Computed values

| Crystal | Symmetry | Case | Functional | Remark | Result | experiment |
|---|---|---|---|---|---|---|
| ZnMn2F6 | P42/mnm | - | r2SCAN+U | without LO-TO splitting | maximum zone-center phonon frequency (no LO-TO splitting) 491 cm^-1 | - |
| half-Heusler CoSnTa | - | - | r2SCAN | - | square root of the per-axis mean-square displacement (MSD) of Ta at 298 K 0.057 angstrom; square root of the per-axis mean-square displacement (MSD) of Co at 298 K 0.059 angstrom; square root of the per-axis mean-square displacement (MSD) of Sn at 298 K 0.060 angstrom | - |
| CoNi₄ | R3̄m, #166 | - | r2SCAN | - | mean linear expansion coefficient α at 100 K 6.1 ×10⁻⁶ K⁻¹; mean linear expansion coefficient α at 200 K 10.2 ×10⁻⁶ K⁻¹; mean linear expansion coefficient α at 300 K 11.4 ×10⁻⁶ K⁻¹; mean linear expansion coefficient α at 400 K 11.8 ×10⁻⁶ K⁻¹; mean linear expansion coefficient α at 500 K 12.1 ×10⁻⁶ K⁻¹; mean linear expansion coefficient α at 700 K 12.4 ×10⁻⁶ K⁻¹ | - |
| Bi3ScO7 | C2221 | holes | HSE06 + spin-orbit coupling | - | Seebeck coefficient at 300 K and a carrier concentration of 1e+18 cm⁻³ -111 uV/K; Seebeck coefficient at 300 K and a carrier concentration of 1e+19 cm⁻³ 182 uV/K; Seebeck coefficient at 300 K and a carrier concentration of 1e+20 cm⁻³ 128 uV/K; Seebeck coefficient at 300 K and a carrier concentration of 1e+21 cm⁻³ 83 uV/K | - |
| K2Zn2Be2Si3O11 | Imma | - | r2SCAN | - | square root of the per-axis mean-square displacement (MSD) of K at 298 K 0.125 angstrom; square root of the per-axis mean-square displacement (MSD) of Zn at 298 K 0.085 angstrom; square root of the per-axis mean-square displacement (MSD) of Be at 298 K 0.082 angstrom; square root of the per-axis mean-square displacement (MSD) of Si at 298 K 0.067 angstrom; square root of the per-axis mean-square displacement (MSD) of O at 298 K 0.098 angstrom | - |
| CrIn₂O₈Te | Cmmm, #65 | - | r2SCAN | - | RMS atomic displacement (Te, a axis, 298 K) 0.049 angstrom; √⟨u_b²⟩ of Te at 298 K 0.058 angstrom; rms displacement of Te along c at 298 K 0.048 angstrom; RMS atomic displacement (O, a axis, 298 K) 0.076 angstrom; √⟨u_b²⟩ of O at 298 K 0.090 angstrom; rms displacement of O along c at 298 K 0.067 angstrom | - |
| Mg2Mn2Ta2O9 | P-3c1 | at 300 K | r2SCAN+U | - | phonon frequency below which 50% of the heat is carried for a grain size of 100 nm 70 cm^-1; phonon frequency below which 90% of the heat is carried for a grain size of 100 nm 174 cm^-1 | - |
| BaCd₂Ge₂ | I4/mmm, #139 | - | r2SCAN + spin-orbit coupling | The undoped crystal's own electrons and holes change the coefficient by 10 μV/K or more up to 10²¹ per cm³ at 300 K, up to 10²¹ at 600 K and up to 10²¹ at 900 K, and the second set's often at heavier doping and lower temperature too. Those values, of which some even have their sign reversed, hang on the overlap, and on giving electrons and holes the same relaxation time. r2SCAN can close a real gap | Seebeck coefficient α at 300 K without doping 2 uV/K; Seebeck coefficient α at 600 K without doping -2 uV/K; Seebeck coefficient α at 900 K without doping -7 uV/K | - |
| LaCuSe2 | P2/m | at 300 K | r2SCAN+rVV10 | - | 50% quantile of the κL-weighted phonon frequency distribution 30 cm^-1; 90% quantile of the κL-weighted phonon frequency distribution 69 cm^-1 | - |
| Ag₂F₂SeSr₂Te | P4mm, #99 | - | r2SCAN | - | square root of the per-axis mean-square displacement (MSD) of Ag at 0 K 0.051 angstrom; square root of the per-axis mean-square displacement (MSD) of Sr at 0 K 0.043 angstrom; square root of the per-axis mean-square displacement (MSD) of Te at 0 K 0.040 angstrom; square root of the per-axis mean-square displacement (MSD) of Se at 0 K 0.045 angstrom; square root of the per-axis mean-square displacement (MSD) of F at 0 K 0.064 angstrom | - |
| AuSc3O6 | P-1 | at 300 K | r2SCAN | - | median mean free path of heat-carrying phonons 40 nm; median velocity of the phonons responsible for heat conduction 3.4 km s⁻¹; median phonon lifetime (heat-carrying modes) 11 ps | - |
| ordered BaSe₀.₈S₀.₂ | Immm, #71 | at 600 K | r2SCAN+rVV10 | - | κL along a in a single 100 nm grain 2.1 W m⁻¹ K⁻¹; lattice thermal conductivity along the b axis within a single 100 nm grain 2.1 W m⁻¹ K⁻¹; grain-interior phonon thermal conductivity parallel to c at 100 nm grain size 1.7 W m⁻¹ K⁻¹ | - |
| C15 Ir₂Y | - | - | r2SCAN | - | plasma frequency 2.6 eV; Fermi-surface rms of the electron group velocity 0.30 ×10⁶ m/s; ω_log 11 meV; α²F(ω)/ω-weighted RMS phonon energy 13 meV; electron-phonon coupling constant λ times mean square phonon energy 59 meV²; energy below which phonons contribute 50% of the EPC constant λ 11 meV | - |
| DyPS4 | I41/acd | - | r2SCAN | - | dysprosium phonon band centre 92 cm^-1; phosphorus phonon band centre 421 cm^-1; sulfur phonon band centre 248 cm^-1 | - |
| MgNa₂O₄Si | Pc, #7 | - | r2SCAN | - | elastic tensor component C44 51.0 GPa; elastic tensor component C55 52.9 GPa; elastic tensor component C66 28.5 GPa; elastic tensor component C15 -0.1 GPa; elastic tensor component C25 -2.0 GPa; elastic tensor component C35 1.0 GPa | - |
| UH₁₂C₈O₆ | P1̄, #2 | p-type conduction | r2SCAN + spin-orbit coupling | - | Seebeck coefficient at 900 K and a carrier concentration of 1e+18 cm⁻³ 778 uV/K; Seebeck coefficient at 900 K and a carrier concentration of 1e+19 cm⁻³ 579 uV/K; Seebeck coefficient at 900 K and a carrier concentration of 1e+20 cm⁻³ 380 uV/K; Seebeck coefficient at 900 K and a carrier concentration of 1e+21 cm⁻³ 179 uV/K | - |
| La₂LiO₆V | P1̄, #2 | at 300 K | r2SCAN | - | lattice thermal conductivity along the a axis 4.8 W m⁻¹ K⁻¹; κL,b 4.6 W m⁻¹ K⁻¹; c-axis lattice thermal conductivity 2.5 W m⁻¹ K⁻¹ | - |
| AlCoMnTa | F4̄3m, #216 | - | r2SCAN | - | elastic tensor component C11 419 GPa; elastic tensor component C12 134 GPa; elastic tensor component C44 148 GPa | - |
| Ag₂AlBS₄ | I4̄, #82 | - | r2SCAN | - | sum of the 0 K compliance matrix elements S11 and S12 12.8 1/TPa; elastic compliance S13 at 0 K -9.20 1/TPa; elastic compliance S33 at 0 K 23.5 1/TPa | - |
| Sr3Ag2In4 | C2/m | - | r2SCAN | - | electron-phonon resistivity at 300 K 38 μΩ-cm | - |
| BaTh(PO4)2 | C2/c | at 300 K | r2SCAN | - | median mean free path of heat-carrying phonons 7.8 nm; median velocity of the phonons responsible for heat conduction 2.1 km s⁻¹; median phonon lifetime (heat-carrying modes) 4.1 ps | - |
| AgAlP₂S₆ | C2, #5 | - | r2SCAN+rVV10 | - | mean atomic volume 20 A^3/atom | - |
| CaCuS₃Y | Cmcm, #63 | p-type conduction | r2SCAN + spin-orbit coupling | - | Seebeck coefficient at 600 K and a carrier concentration of 1e+18 cm⁻³ 692 uV/K; Seebeck coefficient at 600 K and a carrier concentration of 1e+19 cm⁻³ 494 uV/K; Seebeck coefficient at 600 K and a carrier concentration of 1e+20 cm⁻³ 300 uV/K; Seebeck coefficient at 600 K and a carrier concentration of 1e+21 cm⁻³ 129 uV/K | - |
| scheelite-type IKO₄ | - | - | HSE06 | - | ε∞ 2.55; refraction index 1.60; birefringence 0.025; R (below Eg) 0.053; αe 8.40 Å³ per formula unit | refractive index 1.6205 (tetragonal, at 589 nm) |